* Ag (Fm-3m), osmium replacing silver at the intrinsic stacking fault on the (111) plane: r2SCAN (remark: this method missed its lab check) change in fault energy per 1% of sites, estimated for a dilute random solid solution 3.8 mJ/m²